1. interstitial-site O at the 64° asymmetric boundary joining (8 -9 1 12) and (3 2 -5 -18) grain surfaces in Ru (hcp), 159 sites prescreened with a machine-learned potential, this one at rank 116 from the most stable, 0.8 solute atoms per square nanometre: DFT-PBEsol (remark: not checked against measurements) binding energy relative to the solute's most stable bulk Ru site, negative when bound -0.56 eV